With RPBE//rev-vdW-DF2, we obtain for atomic H adsorbed on Si-terminated MnP-type RhSi(011) (axes b < a < c) precovered with 15.2 Si per nm² (supercell area of 1.58 nm²) (remark: the same calculation in rev-vdW-DF2 missed its lab check on clean surfaces) a formation energy w.r.t. H₂ gas of -0.43 eV and an adsorption energy difference from the bare surface (positive if weaker) of -0.21 eV.
Calculations on interstitial H near the interface of SiO2 on the polar faces of Al0.25Ga0.75N (0.0 Å into the amorphous SiO2 from interface 2, the N face, (000-1), of Al0.25Ga0.75N against SiO2, bonded to 1 O at charge +1, bonded to 1 N at charge -1, Fermi level at the VBM of Al0.25Ga0.75N, against H2 molecules) with r²SCAN (remark: one site in one model; the H stays a proton, with its electrons on the stack's own atoms; not checked against measurements) yield a ΔE_f, charge state 0 of 0.70 eV and a ΔE_f, charge state -1 of 3.18 eV.
With rev-vdW-DF2, we obtain for Al(dmap)Cl adsorbed on Al/Cu-terminated θ-CuAl2(101) (dmap: 1-dimethylamino-2-propoxide) (remark: this method missed its lab check) an energy of formation with respect to Al(s), CH₄(g), H₂O(g), NH₃(g), HCl(g) and H₂(g) of 0.26 eV.
Calculations on CCCHO_ads on rhodium (100) with rev-vdW-DF2 (remark: this method missed its lab check) yield a formation energy relative to CH₄(g), H₂O(g) and H₂(g) of 3.53 eV.
With r²SCAN, we obtain for interstitial-type O defect near the interface of a monoclinic HfO₂(001) layer on non-crystalline SiO₂ (2.2 Å into the monoclinic HfO2 from interface 1, bonded to 2 Hf + 1 O at charge +2, bonded to 2 Hf + 1 Si at charge -2, Fermi level at the VBM of monoclinic HfO2, against O2 molecules) (remark: one site in one model; its depth differs with its charge; not checked against measurements) a ΔE_f, charge state +1 of 0.10 eV.
Calculations on CCHCHCC adsorbed on Al/Cu-terminated η2-CuAl(001) (axes b < c < a) with rev-vdW-DF2 (remark: this method missed its lab check) yield a formation energy referenced to gas-phase CH₄ and H₂ of 7.30 eV.
With r²SCAN, we obtain for In_i point defect near the interface of a-HfO₂ on a-In₃GaZn₂O₈ (0.5 Å into the amorphous HfO2 from interface 1, bonded to 5 O at charge +3, bonded to 5 O + 1 Zn at charge +1, Fermi level at the VBM of amorphous In3GaZn2O8, against tetragonal In) (remark: one site in one model; includes a wider rearrangement of the stack; the defect moves or rebonds away from this site; not checked against measurements) a ΔE_f, charge state +3 of -2.49 eV and a ΔE_f, charge state +2 of -0.24 eV.
Calculations on COOH adsorbed on Ru(0001) precovered with 1.3 dmpd per nm² (1.59 nm² cell, dmpd: 2,4-dimethylpentadienyl) with r²SCAN+rVV10//rev-vdW-DF2 (remark: the same calculation in rev-vdW-DF2 missed its lab check on clean surfaces) yield a formation energy relative to H₂O(g), CH₄(g) and H₂(g) of 1.03 eV.
Calculations on an O vacancy near the interface of HfO2 on Ga-terminated GaAs(001) (2.3 Å into the amorphous HfO2 from interface 2, the lower cation-terminated (001) face of GaAs against HfO2, at a site bonded to 3 Hf, Fermi level at the VBM of GaAs, against O2 molecules) with HISS (remark: one site in one model; the defect moves or rebonds away from this site; not converged with the cell's size; a lower structure may be missing; not checked against measurements) yield a ΔE_f, charge state +2 of 1.91 eV.
Calculations on CH₃CHCHC on the Al-terminated (101̄1) surface of Ni₂Al₃ with r²SCAN+rVV10//rev-vdW-DF2 (remark: the same calculation in rev-vdW-DF2 missed its lab check) yield a formation energy referenced to gas-phase CH₄ and H₂ of 3.61 eV.
With r²SCAN, we obtain for interstitial oxygen in amorphous indium gallium zinc oxide (In:Ga:Zn = 2:1:2) (at a site where it rests at charge 0 as a peroxide ion, with O bonded to Ga at 1.97 Å, In at 2.24 Å, and O bonded to Zn at 1.98 Å, Zn at 2.00 Å, Zn at 2.43 Å, Fermi level at the conduction band minimum, against ½O2) (remark: a learned potential made the glass; not checked against measurements, and a related check on crystals missed; one site in one model; a lower form exists) a ΔE_f (charge -2) of -0.67 eV.
With HISS, we obtain for Al₂O₃/Al₀.₂₅Ga₀.₇₅N(0001) interface with a nearby aluminum vacancy (6.0 Å into the Al0.25Ga0.75N from interface 1, the Ga face, (0001), of Al0.25Ga0.75N against Al2O3, at a site bonded to 4 N, Fermi level at the VBM of Al0.25Ga0.75N, against fcc Al) (remark: one site in one model; a hybrid's energy for a metal is a doubtful reference; not checked against measurements) a ΔE_f, charge state 0 of 10.15 eV, a ΔE_f, charge state -1 of 11.99 eV, a ΔE_f, charge state -2 of 14.51 eV and a ΔE_f, charge state -3 of 17.46 eV.